DFT results

When H interstitial in amorphous InGaZnO4 (cooling rate 3 K/ps) (electron chemical potential at the CBM, ½H2 as the reservoir) is calculated with r²SCAN (remark: a learned potential made the glass; the activation energy is too high, to judge by measurements), the standard deviation across samples of the minimum formation energy plus long-range diffusion barrier, charge +1 is 0.07 eV.